Calculated properties

| Compound | Symmetry | Theory | Remark | Calculated widest gap near the Fermi level [eV] |
|---|---|---|---|---|
| monoclinic SrWF5 | C2/c, #15 | HSEsol | doubtful: the cells may be in different spin or electronic states, so their differences needn't come from the stated change | 0.483 |